DFT results

1. H_i near the a-Al2O3/bixbyite In2O3(001) interface, 2.6 Å into the bixbyite In2O3 from interface 2, bonded to 1 O at charge +1, bonded to 1 Al + 1 In at charge -1: hybrid DFT (HSE06) (remark: one site in one model; shallow levels aren't counted) thermodynamically stable charge state for all Fermi levels in the gap of bixbyite In2O3 1 e